DFT results

CaBe2Ge2-type Co2ThP2, Sb substituting for P (SbP) (4-fold site), 1 of 12 replaced / r2SCAN / lattice constant a 4.064 Å / lattice constant c 9.110 Å / mean distance from the doped site to its 4 nearest neighbours 2.413 Å / change in volume per atom 2.534 %
orthorhombic SrO2(100) slab [Immm, orthorhombic], 10.5 Å slab / HISS / calculated band gap 4.04 eV
rhombohedral AlAg2NaF6 [R-3, rhombohedral], Pb substituting for Na (PbNa), 1 of 4 replaced / AM05 / substitution energy 3.20 eV
orthorhombic Ga2Co3Mn [Cmmm, orthorhombic], neutral Ga-on-Mn antisite defect (GaMn), 24-atom supercell, elemental reference states / HSE06 (remark: doubtful: it includes the strain energy of another functional's geometry) / formation energy 0.13 eV
orthorhombic Al2Ga2In2P3N3 [Pmm2, orthorhombic] / PBEsol / volume 16.6 Å³/atom
NbOsSb [F-43m], neutral Os-on-Sb antisite, 24-atom cell / PBEsol / calculated widest gap near the Fermi level 0.274 eV / calculated gap between filled and empty levels 0.000 eV
trigonal AlGaInSb3 [P3m1, trigonal], Si substituting for Al (SiAl) (site 2 of 2), 25% Si doping / r2SCAN (remark: doubtful) / net spin moment of the cell 0.120 μB / largest spin moment on one atom 0.045 μB
hexagonal SnCo3Nb2(10-10) slab [P6_3/mmc, hexagonal], 4.3 Å slab / HSE06 / work function 4.04 eV
SiAsS [P-1], sheet, 2 layers / HSE06+D3 / calculated smallest direct gap 2.858 eV / hole mass (harmonic mean over directions) 1.843 m_e
monoclinic ordered GaTe0.5Se0.5 [C2/m, monoclinic], two-dimensional structure, thickness of 2 layers / PBEsol+D3(BJ) / electron effective mass 0.18 m_e
SrMg5Zn2 [Immm], Cu substituting for Mg (10-fold site), 1 in 15 / r2SCAN / density of states within about 0.4 eV of the Fermi level 0.454 states/eV per atom
rhombohedral double perovskite TaBiBa2O6, neutral interstitial O (O_i), 40-site supercell / r2SCAN / largest shift of a host atom 0.768 Å